DFT results

| crystal | system | method | remark | result |
|---|---|---|---|---|
| α-quartz SiO2 | substitutional Os impurity at the Si site, total magnetic moment 1 μB for q = +1 and 0 μB for q = 0 | DFT (r2SCAN) | the spin is unsure | mass-weighted structural difference ΔQ = (Σ mi ΔR_i²)^½ between charge states +1 and 0 3.23 amu^½ Å; largest atom displacement on changing charge state, +1/0 0.26 Å |
| isolated Cl atom on a suspended pristine bilayer of hexagonal SiO2 | - | HSE06-D3(BJ) on r2SCAN+rVV10 geometries | r2SCAN+rVV10 missed the one such barrier measured; partly strain, at r2SCAN+rVV10's lattice constant | energy at the translocation transition state referenced to the gas-phase atom 0.63 eV; energy relative to ½ Cl2 (at the transition state for passing through) 1.95 eV |
| one H2 molecule on free-standing graphene with a divacancy whose 4 rim atoms are replaced by O | in its physisorption well | r2SCAN+rVV10 | - | centre-of-mass distance to the sheet's mid-plane 2.49 Å; centre-of-mass distance from the centre of the defect measured parallel to the sheet 0.11 Å; acute angle between the molecule's axis and the sheet's normal 12 degrees; net charge of the molecule from Bader analysis 0.00 e; d_min(H_mol–O_sheet) 2.83 Å; d_min(H_mol–C_sheet) 3.30 Å |
| homoepitaxial Ru adatom on hcp Ru(11-20) | ideal bulk-truncated surface | RPBE | not checked against measurements; uses lower magnetic states in which it wasn't relaxed; this ideal face wouldn't be stable in equilibrium | formation energy with respect to the bulk 0.12 eV |